First-principles data

compound, case, theory, remark, result
"hydroxyl-terminated monoclinic-phase ZrO2(001) carrying 7.5 bridging OH groups per nm², after 5.6 OH groups per nm² were each replaced by one Cl", "reaction OH(surface) + 1/2 Cl2(g) → Cl(surface) + 1/2 O2(g) + 1/2 H2(g), A = 1.07 nm² per surface cell", r2SCAN+rVV10, not checked against measurements, ΔEr averaged over coverage from 0 to this value 1.56 eV
low quartz (silica), "Ag-for-Si substitution (Ag_{Si}), charge +1, spin 1, about C1 symmetry, nucleus: O with 1 Si at 1.70 Å and 1 Ag at 2.23 Å, with the most spin", PBEsol on HSE06 geometries, "a lower, rearranged state exists; may be spin-contaminated", "a_iso(¹⁷O) -6.59 MHz; axial component of the ¹⁷O hyperfine tensor, (A∥ − A_iso)/2 -23.4 MHz; e²qQ/h for ¹⁷O -0.25 MHz; Voronoi atomic spin population ρ 0.601 electrons"